Calculated properties

We ran r2SCAN on RuCo2NiSi8 (R3m) (pressure: 7.5 GPa) and found that its lattice constant a is 3.729 Å, its lattice constant c is 37.92 Å, its density is 5.479 g/cm³, its mean distance to the nearest neighbour is 2.268 Å, its shortest distance from Ru to its first shell of neighbours is 2.362 Å and its longest distance from Ru to its first shell of neighbours is 2.525 Å.

We ran PBE on MoWO6 (P4/mmm) and found that its lattice constant a is 5.412 Å, its lattice constant c is 3.827 Å, its density is 5.568 g/cm³, its mean distance to the nearest neighbour is 1.910 Å, its shortest distance from O to its first shell of neighbours is 1.909 Å and its longest distance from O to its first shell of neighbours is 1.918 Å.